Computed values

[r2SCAN] Sn2PdLa5 in Pbam, no. 55: product of resistivity and electron mean free path along the least favourable axis = 84.1 ×10⁻¹⁶ Ω m²
[r2SCAN] NdAsS in Pnma, no. 62: compression modulus = 83 GPa
[r2SCAN] Mn3P in I-4, no. 82: maximum sphere-projected spin moment = 3.41 μ_B, energy of the lowest competing magnetic order relative to the lowest altermagnetic order = -18 meV per magnetic atom
[r2SCAN] CrMoTa6 in I4/mmm, no. 139: compression modulus = 195 GPa
[r²SCAN+rVV10] CdI2-type IrTe2, Mössbauer signal from 193Ir nuclei: Ir Mössbauer isomer shift with respect to iridium metal = -0.29 mm/s
[r2SCAN] Pt6IrRh in P4/mmm, no. 123: imaginary part of the interband dielectric function at 0.5 eV = 118, imaginary part of the interband dielectric function at 0.75 eV = 66, imaginary part of the interband dielectric function at 1 eV = 50, imaginary part of the interband dielectric function at 1.25 eV = 40, imaginary part of the interband dielectric function at 1.5 eV = 34, imaginary part of the interband dielectric function at 2 eV = 22
[r2SCAN] GaTaTiC in P-6m2, no. 187: compression modulus = 183 GPa
[r²SCAN+rVV10] ZrAg2Fr2Te4 in C222, no. 21: tellurium electric field gradient (Vzz) = 15.5 ×10²¹ V/m², asymmetry parameter of the electric field gradient at Te = 0.73